First-principles data

Ni4ZnO5, (001) film, about 7 Å thick ({110} on the underlying cubic axes), with Fe for the outermost Ni
functional: DFT (PBEsol)
mean nearest-neighbor separation: 2.042 Å
thickness between the outermost atoms: 6.016 Å
substituent–host NN distance in the slab: 2.042 Å

Ca-Sc-Ni-Al compound CaScNi2Al4 (space group Amm2), (010) slab, t_film = 4.0 Å
functional: r2SCAN meta-GGA
mean nearest-neighbor separation: 2.474 Å
slab thickness between the outermost nuclei: 2.758 Å
smallest interatomic separation: 2.386 Å

Li3UO4 (space group I4/mmm), (100) surface, 6.7 Å film
functional: DFT (PBEsol)
mean nearest-neighbor separation: 2.043 Å
slab thickness between the outermost nuclei: 4.455 Å
smallest interatomic separation: 1.970 Å

Sc-Hf-Rh compound ScHf4Rh5 (space group P4/mmm), (101) slab, t_film = 12.6 Å
functional: r2SCAN meta-GGA
mean nearest-neighbor separation: 2.686 Å
slab thickness between the outermost nuclei: 12.15 Å
smallest interatomic separation: 2.585 Å

hafnium zirconium niobium sulfide HfZrNbS6 (space group P312), nanosheet, thickness of 4 layers
functional: r²SCAN+D3(BJ)
mean nearest-neighbor separation: 2.500 Å
thickness between the outermost atoms: 20.54 Å
average interlayer spacing: 5.862 Å

Ti3Sn2N5 (space group C2/m), (100) surface, 10.0 Å film
functional: DFT (PBEsol)
mean nearest-neighbor separation: 1.996 Å
slab thickness between the outermost nuclei: 10.35 Å
smallest interatomic separation: 1.871 Å

Ca2MgSbBi (space group Cmc21), (100) surface, 9.4 Å film
functional: HSE06 hybrid DFT
mean nearest-neighbor separation: 2.947 Å
slab thickness between the outermost nuclei: 7.718 Å
smallest interatomic separation: 2.753 Å

La-Ag-Pb compound LaAgPb, (11-20) thin film, ca. 7 Å thick, outermost silver exchanged for magnesium
functional: DFT (PBEsol)
mean nearest-neighbor separation: 3.017 Å
thickness between the outermost atoms: 5.413 Å
substituent–host NN distance in the slab: 2.924 Å

potassium gold chloride KAuCl2 (space group P63/mmc), (11-20) slab, t_film = 9.9 Å
functional: r2SCAN meta-GGA
mean nearest-neighbor separation: 2.471 Å
slab thickness between the outermost nuclei: 7.429 Å
smallest interatomic separation: 2.270 Å

Ge1 S3 Si1 (space group P21/c), nanosheet, number of layers: 1
functional: r²SCAN+rVV10
mean nearest-neighbor separation: 2.179 Å
thickness between the outermost atoms: 6.835 Å
cell parameter a: 6.564 Å
b: 10.58 Å

Ba-Ir-Sn compound BaIr2Sn2 (space group I4/mmm), (100) slab, t_film = 4.4 Å
functional: DFT (PBEsol)
mean nearest-neighbor separation: 2.716 Å
slab thickness between the outermost nuclei: 3.259 Å
smallest interatomic separation: 2.536 Å

Ba-Mg-Y compound Ba4Mg5Y (space group P4/mmm), (110) slab, t_film = 5.8 Å
functional: r2SCAN meta-GGA
mean nearest-neighbor separation: 3.383 Å
slab thickness between the outermost nuclei: 3.624 Å
smallest interatomic separation: 3.062 Å

Ag2GeS2Se (space group Cmc21), (110) surface, 18.0 Å film
functional: HSE06 hybrid DFT
mean nearest-neighbor separation: 2.328 Å
slab thickness between the outermost nuclei: 17.10 Å
smallest interatomic separation: 2.130 Å

scandium rhodium cobalt silicide ScRhCoSi2 (space group I-4m2), (100) slab, t_film = 5.8 Å
functional: r2SCAN meta-GGA
mean nearest-neighbor separation: 2.391 Å
slab thickness between the outermost nuclei: 4.139 Å
smallest interatomic separation: 2.237 Å

cadmium zinc selenide CdZn2Se3 (space group Cc), (010) slab, t_film = 6.1 Å
functional: HSE06 hybrid DFT
mean nearest-neighbor separation: 2.441 Å
slab thickness between the outermost nuclei: 4.322 Å
smallest interatomic separation: 2.388 Å

Y-Ni-Cu-Al compound Y3Ni2CuAl3 (space group P-62m), (10-10) slab, t_film = 18.1 Å
functional: r2SCAN meta-GGA
mean nearest-neighbor separation: 2.666 Å
slab thickness between the outermost nuclei: 16.75 Å
smallest interatomic separation: 2.512 Å

Mo2 Re1 S5 Te1 (space group Cm), nanosheet, thickness of 2 layers
functional: r²SCAN+D3(BJ)
mean nearest-neighbor separation: 2.411 Å
thickness between the outermost atoms: 9.809 Å
average interlayer spacing: 6.368 Å

Zr6IrCu5 (space group Cmmm), (010) surface, 6.8 Å film
functional: r2SCAN meta-GGA
mean nearest-neighbor separation: 2.740 Å
slab thickness between the outermost nuclei: 4.540 Å
smallest interatomic separation: 2.651 Å

YTaN2 (space group P63/mmc), (11-20) surface, 6.3 Å film
functional: r2SCAN meta-GGA
mean nearest-neighbor separation: 2.114 Å
slab thickness between the outermost nuclei: 5.200 Å
smallest interatomic separation: 1.954 Å

Rh-Co-Ni-Al compound RhCo2Ni2Al5 (space group P4/mmm), (101) slab, t_film = 8.4 Å
functional: DFT (PBEsol)
mean nearest-neighbor separation: 2.420 Å
slab thickness between the outermost nuclei: 7.836 Å
smallest interatomic separation: 2.360 Å

Ba-Pt-Pd-In compound BaPtPdIn2 (space group P4/nmm), (100) slab, t_film = 4.7 Å
functional: r2SCAN meta-GGA
mean nearest-neighbor separation: 2.800 Å
slab thickness between the outermost nuclei: 3.368 Å
smallest interatomic separation: 2.677 Å

V-Cr compound V4Cr5 (space group I4/mmm), (100) slab, t_film = 8.6 Å
functional: r2SCAN meta-GGA
mean nearest-neighbor separation: 2.383 Å
slab thickness between the outermost nuclei: 7.097 Å
smallest interatomic separation: 2.148 Å

Sr3Ca4Zn (space group P4/mmm), (110) surface, 5.5 Å film
functional: r2SCAN meta-GGA
mean nearest-neighbor separation: 3.619 Å
slab thickness between the outermost nuclei: 3.051 Å
smallest interatomic separation: 3.015 Å

vanadium nickel phosphide V4Ni2P3 (space group Amm2), (010) slab, t_film = 5.2 Å
functional: DFT (PBEsol)
mean nearest-neighbor separation: 2.279 Å
slab thickness between the outermost nuclei: 3.812 Å
smallest interatomic separation: 2.198 Å

barium scandium gold telluride BaScAuTe3 (space group P21/m), (010) slab, t_film = 13.0 Å
functional: HSE06 hybrid DFT
mean nearest-neighbor separation: 2.867 Å
slab thickness between the outermost nuclei: 12.31 Å
smallest interatomic separation: 2.667 Å

Ca2GaAl2 (space group C2/m), (010) surface, 6.7 Å film
functional: r2SCAN meta-GGA
mean nearest-neighbor separation: 2.831 Å
slab thickness between the outermost nuclei: 4.683 Å
smallest interatomic separation: 2.607 Å

manganese rhodium arsenide MnRhAs (space group P63mc), (11-20) slab, t_film = 4.0 Å
functional: DFT (PBEsol)
mean nearest-neighbor separation: 2.473 Å
slab thickness between the outermost nuclei: 2.594 Å
smallest interatomic separation: 2.438 Å

Zr-Ir-In compound ZrIr2In (space group I4/mmm), (100) slab, t_film = 4.3 Å
functional: r2SCAN meta-GGA
mean nearest-neighbor separation: 2.588 Å
slab thickness between the outermost nuclei: 3.026 Å
smallest interatomic separation: 2.526 Å

Al4 As1 In1 P4 (space group Imm2), (100) slab, t_film = 7.9 Å
functional: HSE06 hybrid DFT
mean nearest-neighbor separation: 2.366 Å
slab thickness between the outermost nuclei: 6.767 Å
smallest interatomic separation: 2.327 Å

molybdenum cobalt boride Mo2CoB2 (space group Immm), (100) slab, t_film = 11.0 Å
functional: r2SCAN meta-GGA
mean nearest-neighbor separation: 2.056 Å
slab thickness between the outermost nuclei: 9.336 Å
smallest interatomic separation: 1.827 Å

Cu3In (space group I4/mmm), (100) surface, 5.7 Å film
functional: r2SCAN meta-GGA
mean nearest-neighbor separation: 2.592 Å
slab thickness between the outermost nuclei: 4.302 Å
smallest interatomic separation: 2.501 Å

vanadium indium gallium carbide V4InGaC2 (space group P-6m2), (11-20) slab, t_film = 5.9 Å
functional: r2SCAN meta-GGA
mean nearest-neighbor separation: 2.135 Å
slab thickness between the outermost nuclei: 4.848 Å
smallest interatomic separation: 1.896 Å